DFT results

| formula | symmetry | system | method | remark | net spin moment of the cell [μB] | largest spin moment on one atom [μB] |
|---|---|---|---|---|---|---|
| SnMgO₂ | Pm, monoclinic | Ga-for-Mg substitution (Ga_Mg) (site 2 of 3), 1-in-6 replacement | r2SCAN+rVV10 | doubtful | 0.161 | 0.011 |
| antiperovskite Na₃OCl | - | neutral missing Cl atom (v_Cl), 40-atom simulation cell | r2SCAN meta-GGA | - | 1 | 0.016 |